Calculated properties

DFT (r2SCAN) run on Pd8Se in I4/mmm, (211) surface plane finished: WF = 4.9 eV
DFT (r2SCAN) run on ZrTa2N in P4/nmm, (001) surface plane (remark: on (001), N next to Zr, H to N) finished: r2SCAN dissociative adsorption energy of NH3 (adjacent fragments) = -0.33 eV
DFT (r2SCAN) run on Ge2Se3 in P21/c finished: K0 = 18 GPa
DFT (r2SCAN) run on ZrIrSi in Pnma finished: formation enthalpy = -1.2 eV atom⁻¹